Calculated properties

When Cd substituting for Sn in Ni2SnAs (space group Pmmn) (1 in 8) is calculated with DFT-HSE06, the average DOS within approximately ±0.4 eV of the Fermi level is 0.336 states/eV per atom.
When Sc2PdGa3 (space group No. 194) is calculated with DFT-r2SCAN, the average DOS within approximately ±0.4 eV of the Fermi level is 0.718 states/eV per atom.
We ran DFT-PBEsol on a tin dopant on an aluminum site (4-fold site) in SrAl (space group No. 63) (1 in 16) and found that its average DOS within approximately ±0.4 eV of the Fermi level is 0.749 states/eV per atom.
We ran DFT-r2SCAN on Mn substituting for Ti in Ti3Zn3N (space group Fd-3m) (1 in 12) and found that its average DOS within approximately ±0.4 eV of the Fermi level is 0.562 states/eV per atom, its spin polarization near the Fermi level is 0.60 %, its net spin magnetization integrated over the cell is 1.174 μ_B and its largest atomic spin magnetic moment is 3.168 μ_B.
When Ba3AlO (space group No. 221) is calculated with PBEsol+D3, the average DOS within approximately ±0.4 eV of the Fermi level is 0.810 states/eV per atom.
When Hf5TiC3N3 (space group No. 156) is calculated with DFT-HSE06, the average DOS within approximately ±0.4 eV of the Fermi level is 0.205 states/eV per atom.
When rocksalt titanium monocarbide (space group No. 225) is calculated with DFT (LDA), the average DOS within approximately ±0.4 eV of the Fermi level is 0.162 states/eV per atom.
We ran EV93 on Pd3Pt5Si2Ge6 (space group Pm) and found that its average DOS within approximately ±0.4 eV of the Fermi level is 0.282 states/eV per atom.
We ran DFT (LDA) on CaZrIr4Si4 (space group No. 123) and found that its average DOS within approximately ±0.4 eV of the Fermi level is 0.314 states/eV per atom.
When Ni3In (space group Pm-3m) is calculated with DFT-r2SCAN, the average DOS within approximately ±0.4 eV of the Fermi level is 0.742 states/eV per atom and the largest atomic spin magnetic moment is 0.339 μ_B.
When a neutral Al-on-Ni antisite in NiAl12 (space group Im-3) (52-atom cell) is calculated with DFT (LDA), the average DOS within approximately ±0.4 eV of the Fermi level is 0.377 states/eV per atom.
We ran DFT-HSE06 on a gold dopant on a rhodium site in IrRh3 (space group No. 221) (1 in 24) and found that its average DOS within approximately ±0.4 eV of the Fermi level is 0.868 states/eV per atom.
We ran DFT-PBEsol on Ag7AuGe2Sb (space group Cm) and found that its average DOS within approximately ±0.4 eV of the Fermi level is 0.324 states/eV per atom, its Voigt–Reuss–Hill shear modulus is 19.20 GPa, its Hill Young's modulus EH is 54.33 GPa, its highest zone-center phonon frequency of the computed cell is 146.1 cm⁻¹, its Poisson's ratio (Voigt–Reuss–Hill average) is 0.415 and its vL (polycrystal) is 3.547 km s⁻¹.
When Cd substituting for Hg in Ag2HgSnSe2Te2 (space group Fmm2) (1 in 4) is calculated with DFT-r2SCAN (remark: doubtful: the average over energy may be far from the value at the Fermi level itself, and can even change the other way), the average DOS within approximately ±0.4 eV of the Fermi level is 0.119 states/eV per atom.
When Sn substituting for Al (site 1 of 3) in RuCu4Al10 (space group I4/mmm) (1 in 20) is calculated with r2SCAN+SOC, the average DOS within approximately ±0.4 eV of the Fermi level is 0.348 states/eV per atom.
When Ag substituting for Zn in CaZnIn (space group P31m) (1 in 9) is calculated with DFT-PBEsol, the average DOS within approximately ±0.4 eV of the Fermi level is 0.594 states/eV per atom.